With DD-RSH-CAM, we obtain for a W dopant on a Zr site (W_{Zr}) in ferroelectric orthorhombic zirconium(IV) oxide (remark: spin-orbit coupling matters here, and is left out; less sure for a partly filled d or f shell; the carriers may be the host's own; a charge may not be stable) a (-4/-3) defect level above the top of the valence band of 6.01 eV and a (-4/-3) defect level below the bottom of the conduction band of 0.46 eV.

With DFT-HSE06, we obtain for scandium atom replacing tungsten in a free-standing 2H-WSe2 monolayer (remark: such values missed their lab check) a (0/+1) defect level above the top of the valence band of -0.10 eV, a (0/+1) defect level below the bottom of the conduction band of 2.17 eV, a vacuum-referenced (+1/0) charge transition level of -5.57 eV, a (-1/0) defect level above the top of the valence band of 0.91 eV, a (-1/0) defect level below the bottom of the conduction band of 1.17 eV and a vacuum-referenced (0/-1) charge transition level of -4.57 eV.

With DFT-HSE06, we obtain for La on W's site in free-standing monolayer 2H-WS2 (remark: a charge is only barely stable; such values missed their lab check) a (0/+1) defect level above the top of the valence band of 0.03 eV, a (0/+1) defect level below the bottom of the conduction band of 2.34 eV and a vacuum-referenced (+1/0) charge transition level of -6.09 eV.

Calculations on a C dopant on an O site (C_{O}) in monoclinic hafnium(IV) oxide (space group P21/c, No. 14) (global-minimum configuration found for each charge state) with DFT-HSE06 (remark: its two charges lie on unlike sites or axes; not checked against measurements) yield a (-2/+1) defect level above the top of the valence band of 2.98 eV, a pressure coefficient of ε(+1/-2) − EV of 11 meV/GPa and a ∂(E_CBM − ε(+1/-2))/∂P of -11 meV/GPa.

With r2SCAN with HSE06 band edges + a hydrogenic model with r2SCAN's band mass, we obtain for interstitial Zn in zinc-blende CdS (space group F-43m) (remark: a lower state may be missing) a (+1/+2) defect level above the top of the valence band of 2.00 eV, a (+1/+2) defect level below the bottom of the conduction band of 0.11 eV, a (0/+1) defect level above the top of the valence band of 2.08 eV and a (0/+1) defect level below the bottom of the conduction band of 0.03 eV.

Calculations on a Ga dopant on a C site (Ga_{C}) in 3C-carborundum with r2SCAN with HSE06 band edges (remark: a charge may not be stable; an unsure finite-size correction; this method missed its lab check) yield a (+2/+3) defect level above the top of the valence band of 0.13 eV and a (+2/+3) defect level below the bottom of the conduction band of 2.10 eV.

With DFT-HSE06, we obtain for vanadium (V, which isn't a vacancy) on Si's site in diamond cubic Si (space group Fd-3m) (net spin 1 μB at charge 0 and 2 μB at charge -1) (remark: the spin is unsure) a (-1/0) defect level above the top of the valence band of 0.22 eV and a (-1/0) defect level below the bottom of the conduction band of 0.92 eV.

With DD-RSH-CAM, we obtain for a B interstitial (B_{i}) in CuAu-I GaAlAs2 (ordered phase of the alloy) (remark: a lower state may be missing; a charge may not be stable; this method missed its lab check) a (+1/+3) defect level above the top of the valence band of 0.01 eV, a (+1/+3) defect level below the bottom of the conduction band of 2.02 eV, a (-2/-1) defect level above the top of the valence band of 1.99 eV and a (-2/-1) defect level below the bottom of the conduction band of 0.04 eV.